Simulation summary

compound & space group & system & theory & remark & result \\
\hline
B3-type AlN with cation-site occupancies of 4.17% B and 4.17% La & - & fully relaxed, single Al$_{44}$B$_{2}$La$_{2}$N$_{48}$ SQS & DFT (LDA) & not checked against measurements & energy relative to the wurtzite phase 49.1 meV per formula unit \\
bilayer of WSiGeN4 (N-Ge-N-W-N-Si-N from the bottom) on WSi2N4 in AbBcBbA CaAbAaC stacking & - & anion positions in capital letters, lowest plane first, strained to remove the lattice mismatch & DFT (LDA) & not checked against measurements & energy relative to AbBcBbA BcCaCcB stacking 5.63 meV per unit cell; interlayer spacing between the facing atomic planes 2.955 Å; electrostatic potential step (vacuum above minus below) 442.3 mV; interlayer shear mode of rigid layers 13.2 cm-1; interlayer breathing mode of rigid layers 22.9 cm-1 \\
a-InZnO (In:Zn = 1:3) & - & In atom (with a share of the trapped electrons; neighbours O at 2.03, 2.17 and 2.18 Å; nearest metal Zn at 2.51 Å; 3.35 Å from the defect) at interstitial H (charge -1; as a hydroxyl; nearest metals Zn at 2.5 Å, Zn at 2.6 Å, Zn at 2.7 Å, Zn at 2.7 Å and In at 2.9 Å) & LAK on r²SCAN geometries & such values missed their lab check, which had only other elements; a learned potential made the glass; it may ionize in a larger cell; metals trap two of the electrons, and in HSE06 such forms are almost never as stable as charge +1; includes a lasting rearrangement of the glass & quadrupole coupling C_Q of ¹¹⁵In -394 MHz; field-gradient asymmetry η 0.56 \\
amorphous phase of CaMgSi$_{2}$O$_{6}$ & - & one triplet O2 molecule, lowest-energy site in one cell, centered 2.03 Å from the nearest atom of the pristine glass, shortest O–O contact 2.62 Å & PBE0-D3(BJ) on r²SCAN+rVV10 geometries & not checked against measurements; a learned potential made the glass; bonds of the glass change; the search can miss sites where the gas takes an electron or reacts & solution energy (from the free gas, negative if bound) 0.49 eV \\
initially bare rutile SnO2(110), after replacing 7.0 O per nm² by S & - & reaction O(surface) + H2S(g) → S(surface) + H2O(g), 1.29 nm² supercell & (RPA+rSE)@PBEsol//r²SCAN+rVV10 & not checked against measurements; sensitive to the slab's thickness & mean reaction energy (from zero up to this coverage) -0.21 eV \\
gaseous Hf((CH3)3CNH)I3 & - & - & ωB97X-D3(BJ) & - & dipole moment 3.48 D \\
C & Fd-3m & Si on C's site, neutral & r²SCAN + T-matrix & not checked against measurements & lowest resonant phonon-scattering frequency (sharp or broad, from the scattering phase shifts) 14 THz \\
Si & - & substitutional Pt dopant adjacent to a substitutional S dopant, spin state with total moment 1 μB for defect charge -1 and 0 μB for defect charge -2, metastable form of the defect at charge -1 & DFT-r2SCAN & it has rearranged away from the named sites; one charge is never the lowest (negative U); this method missed its lab check & transition level above valence band (-1/-2) 0.20 eV; transition level below conduction band (-1/-2) 0.57 eV \\
CH$_{3}$CH(CH$_{3}$)OH* → CH$_{3}$CH(CH$_{2}$)OH* + H* on Mo(110) already carrying 1.8 × 10¹⁴ CH$_{2}$CHCHCH$_{2}$/cm² & - & supercell area of 1.12 nm² & rev-vdW-DF2 & this method missed its lab check on clean surfaces' barriers; the layer has a lower arrangement that the search missed & activation barrier from the adsorbed reactant 0.60 eV; energy of the transition state less that on the clean surface, both relative to the gas 0.14 eV \\
B-covered Ir(100) surface (atomic B adlayer) & - & supercell area of 1.19 nm² & r²SCAN+rVV10//rev-vdW-DF2 & the surface itself rearranges & mean formation energy per adsorbate (15.9 per nm², against BH3(g) and H2(g)) -1.89 eV; mean formation energy per adsorbate (20.1 per nm², against BH3(g) and H2(g)) -1.77 eV; mean formation energy per adsorbate (23.5 per nm², against BH3(g) and H2(g)) -1.39 eV \\
isolated Au atom on free-standing monolayer 1H-MoS$_{2}$ stretched biaxially by 6%, with two closest-spaced S vacancies on opposite faces & - & - & HSE06+rVV10 on r²SCAN+rVV10 geometries & the same calculation in r2SCAN+rVV10 missed its lab check & binding energy (at its deepest site, against the free atom, positive if bound) 4.70 eV; energy relative to the free atom (at the transition state for passing through) -4.74 eV; energy relative to an adatom on the pristine sheet (at its deepest site) -3.60 eV; energy relative to an adatom on the pristine sheet (at the transition state for passing through) -3.64 eV \\
GaN & - & Cd on the Ga site adjacent to a F interstitial, charge -1, spin 1/2, about C1 symmetry, nucleus: Ga with 4 N at 1.96 to 2.02 Å and 1 F at 1.99 Å, 2.02 Å from the atom with the most spin & r²SCAN on HSE06 geometries & the isotropic part lacks core polarization; in a test radical the isotropic part was over 25% off the all-electron value & isotropic ⁶⁹Ga hyperfine coupling a -61.0 MHz; axial ⁶⁹Ga hyperfine coupling b (A∥ = a + 2b) -1.77 MHz \\
baddeleyite (ZrO$_{2}$) & - & Cl on the O site adjacent to a F interstitial, minimum-energy configuration at every charge state & DD-r²SCAN & not checked against measurements & transition level above valence band (0/-1) 5.45 eV; pressure coefficient of the transition level's height above the valence band (0/-1) 22 meV/GPa; pressure coefficient of the transition level's depth below the conduction band (0/-1) -20 meV/GPa \\
In$_{2}$O$_{3}$ (amorphous) & - & O atom (bonded to 4 In; 3.69 Å from the defect) at interstitial H (charge -1; as H on metal; nearest metals In at 1.8 Å, In at 2.0 Å, In at 2.9 Å, In at 3.1 Å and In at 3.1 Å) & DFT-r2SCAN & not checked against measurements; a learned potential made the glass; usually not the lowest form at this charge; includes a lasting rearrangement of the glass; without the cell's charged background, about 0.2 eV higher per unit of positive charge; with the core hole its sign may differ & initial-state O 1s binding-energy shift (relative to its element's mean in the defect-free film) 0.30 eV; initial-state O 1s binding-energy shift (relative to the same atom without the defect) 0.09 eV \\
H-passivated Si$_{0.5}$Ge$_{0.5}$(100)-2×1 (one H on every dimer atom) after an uptake of 3.3 HCl/nm² & - & recoil ejection of SiHCl from the surface, single trajectory, recoil energy 5.953 eV, whole SiHCl group kicked along the outward surface normal, 2 Si–Ge bonds to the surface, group's Si atom 3.49 Å below the topmost atom, 1.22 nm² cell, 0 K & r²SCAN molecular dynamics & - & kinetic energy of the SiHCl along the normal (at 13.74 fs) 4.90 eV; kinetic energy of the SiHCl along the normal (at 26.93 fs) 3.18 eV; kinetic energy of the SiHCl along the normal (at 46.73 fs) 1.28 eV; kinetic energy of the SiHCl along the normal (at 86.33 fs) 0.28 eV; kinetic energy of the SiHCl along the normal (at 144.73 fs) 0.26 eV; kinetic energy of the SiHCl along the normal (at 197.07 fs) 0.34 eV \\
Ge4Se3S & P-1 & interstitial Li, an ordered alloy, with the pure elements as reservoirs & rev-vdW-DF2 with HSE06 band edges & a lower state may be missing; not checked against measurements & formation energy with Fermi level in mid gap -0.73 eV; most stable charge with Fermi level in mid gap 1 e \\
IrO$_{2}$ & P4$_{2}$/mnm, #136 & vacancy-mediated migration of Sb, substitutional on the Ir site, paired with V_Ir & optB86b-vdW on r²SCAN geometries & the same calculation in r2SCAN missed its lab check; a structure wasn't relaxed in its final electronic state & activation energy of diffusion at a fixed vacancy concentration 4.39 eV \\
chlorinated monoclinic HfO2(-111), with 2.3 terminal Cl and 6.9 bridging Cl per nm² & - & one impact of a neutral 50 eV Ar atom, incident along the normal, aimed at a point 0.1 Å from the middle of the widest gap between the top atoms, on a line that passes 0.14 Å from O 0.6 Å below the top and 1.89 Å from Hf 0.1 Å below the top, slab at 0 K, depths below the host's highest atom, negative above it & r²SCAN molecular dynamics & one trajectory, not a mean & kinetic energy of the slab (at 0.8 fs) 0.00 eV; kinetic energy of the slab (at 5 fs) 0.00 eV; kinetic energy of the slab (at 9.2 fs) 0.00 eV; kinetic energy of the slab (at 13.4 fs) 0.02 eV; kinetic energy of the slab (at 17.7 fs) 0.15 eV; kinetic energy of the slab (at 22.2 fs) 0.64 eV \\
rutile TiO$_{2}$ & P4$_{2}$/mnm, #136 & Tc on the Ti site, net magnetization 2 μB (q = -1), 3 μB (q = -2) & HISS & depends on the cell's size; this method missed its lab check & transition level above valence band (-1/-2) 3.36 eV; transition level below conduction band (-1/-2) 0.79 eV \\
the reaction 1/2 [ScBr3]2(g) + 5/2 SiH3N(CH3)2(g) → ScSi(s) + 5/2 CH3NCH2(g) + 3/2 SiBr2(g) + 5 H2(g) & - & - & ωB97M(2) with measured sublimation enthalpies and rev-vdW-DF2's formation energy of the solid & the same calculation in ωB97M-V missed its lab check & reaction enthalpy at 298 K 6.84 eV \\
the aqueous cleavage of the Ti-O bond of Ti(OH)3-OTi(OH)3 (a cluster model of TiO2) by HF & - & 2 further explicit waters, etchant at 1 mol/L, a path on which the metal first binds the new group & LC-ωPBE-D3(BJ)/SMD//B3LYP-D4 & this method missed its lab check; the change with temperature is unreliable; the metal has fewer neighbors than in many solids, so may react far more easily than its film; the metal may hold too few waters; ωB97M-V's barriers on metals are below measured ones; forms with a further bridge, which can be much lower, were left out & log10 of the Eyring rate per bond in s⁻¹ (80 °C, 1 mol/L of etchant) 5.7 \\
rutile GeO$_{2}$ & - & Co on the Ge site, charge -1, atom: Ge with 6 O at 1.85 to 1.92 Å, 2.8 Å from the defect & DFT-r2SCAN & - & Bader charge of Ge (ground state) 2.58 e; change in the Bader charge of Ge (from the perfect crystal) 0.00 e \\
N adsorbed on clean NiAl(110), coverage 17.3 nm⁻² & - & 0.92 nm² supercell & r²SCAN+rVV10 & a rebuilt layer, which a real surface needn't reach; r2SCAN+rVV10's magnetism here may be an artefact & mean Bader charge before the modification (lifted surface Al bonded to 3 N of the added atoms) 1.61 e; mean length of the intact back bonds to Ni before the modification (lifted surface Al bonded to 3 N of the added atoms) 2.458 Å \\
Si$_{2}$Cl$_{6}$ on Co/Si-terminated CoSi(100) + 1.3 iPr-amd/nm² precoverage & - & 1.56 nm² cell, iPr-amd: N,N'-diisopropylacetamidinate & r²SCAN+rVV10//rev-vdW-DF2 & the same calculation in rev-vdW-DF2 missed its lab check on clean surfaces; the slab's lower magnetic state isn't used & adsorption energy (negative if bound) -1.52 eV \\
amorphous oxide with a metal composition of In:Ga:Zn = 1:3:6 & - & O atom (bonded to 2 In and 2 Zn; 3.70 Å from the defect) at an O vacancy holding one H (charge -1; as H on metal; the missing O was bonded to 1 In, 1 Ga and 2 Zn; nearest metals Zn at 1.5 Å, Ga at 1.7 Å, Zn at 2.0 Å, In at 2.6 Å and Ga at 3.5 Å) & DFT-r2SCAN & not checked against measurements; a learned potential made the glass; metals trap two of the electrons, and in HSE06 such forms are almost never as stable as charge +1; without the cell's charged background, about 0.2 eV higher per unit of positive charge; with the core hole its sign may differ & initial-state O 1s binding-energy shift (relative to its element's mean in the defect-free film) 0.07 eV; initial-state O 1s binding-energy shift (relative to the same atom without the defect) 0.13 eV \\
SiC & P6$_{3}$mc, #186 & struck C lattice atom, single 81 eV recoil event, 4H structure, one of the nonequivalent lattice sites, 4-fold coordinated by Si, 192-atom simulation cell, T = 0 K, initial velocity along [0.01 0.04 -0.05 1] at 69° to a nearest-neighbor direction, aimed 0.1 Å wide of the Si atom 3.1 Å ahead & r²SCAN molecular dynamics & - & number of vacant C sites left 1; number of vacant Si sites left 0.00; number of atoms left out of place (interstitial, shifted or on another element's site) 3; number of atoms that took a like atom's site 0.00; final distance of the struck atom from its site 0.0 Å \\
amorphous oxide with a metal composition of In:Ga:Zn = 2:3:1 & - & O atom (bonded to 2 In and 2 Ga at 1.87 to 2.41 Å), sample 5, generated by quenching, no defect introduced & HSE06 on r²SCAN geometries & such values missed their lab check; a learned potential made the glass; the sign means little, as η is near 1 & quadrupole coupling C_Q of ¹⁷O -2.78 MHz \\
amorphous Si$_{3}$N$_{4}$ with surface densities of 4.3 F per nm² and 4.3 NH per nm² & - & O atom (bonded to H and C, and to Si of the surface; donating an H bond to N) of intact adsorbed MeOH, θ = 0.86 nm⁻² & PBEsol ΔSCF on r²SCAN+rVV10 geometries & not checked against measurements; one small patch, and a learned potential made the glass; the surface is metastable, as it has a lower form & core-level O 1s binding-energy shift (relative to O bonded to H and C in gaseous MeOH) -0.26 eV \\
unsupported (111) nanosheet comprising 6 cationic layers of m-Hf$_{0.5}$Zr$_{0.5}$O$_{2}$ (P21/c) & - & Hf and Zr in alternate planes, bare, doped with 2 N for O and 1 O vacancy per 49 Å² cell, dopants in the outermost cation layer & PBEsol on r²SCAN+rVV10 geometries & not checked against measurements & solution energy (taking up NH3 and giving off H2O) 2.416 eV per N; change on doping in the vacuum-level step (face near the dopants minus far face) -0.72 eV \\
F-43m GaSb containing 2.7×10²⁰ cm⁻³ of C_Sb defects (1.56% of Sb sites) & - & regular array of uncharged dopant atoms, r2SCAN+rVV10-optimized cell of the undoped host, spin-orbit effects omitted & LAK on r²SCAN geometries & not checked against measurements & Fermi level below the valence band edge (undoped host with as many holes in jellium) 0.164 eV \\
α-Al$_{2}$O$_{3}$ & R$\bar{3}$c, #167 & C on the O site adjacent to C on the O site, q = 0, point group C1 & PBEsol at r²SCAN's lattice & - & bond length C-C (at the defect) 1.435 Å \\
Os–Ir pair (neutral atoms, isolated) & - & lowest-lying state found, measured from the free-atom dissociation limit & scalar-relativistic CCSD(T) & not checked against measurements; lacks spin-orbit coupling, which matters here; less sure, as one determinant describes the pair poorly & interaction energy (2 Å apart) -2.664 eV \\